formula	symmetry	system	functional	remark	result	measured
ordered CdTe0.5S0.5	P-4m2, no. 115	-	DFT-PBEsol	-	highest zone-centre vibration of the computed cell 252.5 cm⁻¹; energy of mixing from CdS and CdTe in the F-43m structure 37.28 meV/atom	-
rutile titanium dioxide	-	-	DFT-HSE06	-	calculated smallest direct gap 3.265 eV	smallest direct gap 3.2 eV (rutile)
FeCoB(010) surface	Ima2, no. 46	film 7.5 angstroms in thickness	WC	-	magnetic moment 1.00 μB per atom	-
ordered CuCl0.5I0.5(010) surface	Pmc21, no. 26	film 7.0 angstroms in thickness	DFT-PBE	-	calculated band gap 1.65 eV	-
Zr3WRu2Si3	Amm2	(010) surface, 5.9 Å film	DFT-PBE	-	work function 3.91 eV	-
Hf3SnSe8	P-3m1, no. 164	two-dimensional crystal, thickness 1 layer	r²SCAN+rVV10	-	work function 6.06 eV	-
ZrSnS2Se2	Pm, no. 6	-	PBE+D3(BJ)	-	density of states within about 0.2 eV of the Fermi level 0.166 states/eV per atom	-
Ba2SrTi3O9	Pm, no. 6	N_O (site 1 of 9), x_N = 11.1%	DFT-PBE	-	net spin moment of the cell 1 μB	-
Sn2GeSe6	C2/m, no. 12	-	PBE+D3(BJ)	without LO-TO splitting	highest zone-center phonon 251 cm⁻¹	-
ZrCl3	P63/mcm	S substituting for Cl, 1 in 18	r²SCAN+D3(BJ)	doubtful	density of states within about 0.4 eV of the Fermi level 0.099 states/eV per atom	-
TiRuO4	Cmmm, no. 65	-	DFT (LDA)	-	density of states within about 0.2 eV of the Fermi level 0.623 states/eV per atom; spin polarisation near the Fermi level -34.28 %; largest spin moment on one atom 0.531 μB	-
ordered Ba0.5Sr0.5O(11-20) surface	R-3m, no. 166	film 3.8 angstroms in thickness	DFT-r2SCAN	-	surface energy 0.73 J/m²	-
Rb4HCl3(110) surface	P4/mmm, no. 123	film 16.1 angstroms in thickness	HSE06@PBE	-	electron affinity 0.79 eV	-
ZrTaS2Se2	Pm	sheet, 2 layers	r²SCAN+D3(BJ)	-	calculated band gap 0.00 eV	-
AlB3P4	P-43m, no. 215	-	DFT-PBEsol	-	volume 13.7 Å³ per atom	-
Sn	P63/mmc	(0001) surface, 3.8 Å film, hydrogen-capped	DFT-PBE	-	electron affinity 4.50 eV	-
SnSTe	P3m1, no. 156	-	r²SCAN+D3(BJ)	-	density of states within about 0.2 eV of the Fermi level 0.225 states/eV per atom	-
hexagonal titanium diboride	-	neutral H_i, supercell of 24 atoms, under titanium-rich conditions	RPBE	doubtful: it includes the strain energy of another functional's geometry	formation energy 1.68 eV	-
HfZr3N4	Pm-3m	-	DFT-r2SCAN	-	volume 11.9 Å³ per atom	-
C15 NbCr2	-	neutral V_Nb, supercell of 24 atoms, under chromium-rich conditions	DFT-PBE	-	formation energy 4.15 eV	-
GaAlO3	Cc	(010) surface, 5.6 Å film	DFT-PBE	-	electron affinity 3.78 eV	-
MgPbO2	P4/nmm	(100) surface, 9.6 Å film	vdW-DF-cx	-	ionization energy 5.06 eV	-
Mg2SSe	P4/mmm	(110) surface, 10.6 Å film	r²SCAN+rVV10	doubtful: it includes the strain energy of another functional's geometry	surface energy 0.53 J/m²	-
NbMoS3	P21/m, no. 11	-	DFT-r2SCAN	-	mean distance from S to its 3 nearest neighbours 2.465 Å	-